At the HSE06 level, GdZr6MoO16 (I422) shows a calculated E_g of 2.44 eV.